Task: estimate the PBE+D3(BJ) result for a sheet of CdCl2 (two layers, turned 180°, Cl over Cd).
Answer: electron affinity 4.2 eV

Task: estimate the PET-OMat-S+D3(BJ) (machine-learned potential) result for trigonal ZnHgSeS [No. 156].
Answer: energy of formation -0.4 eV/atom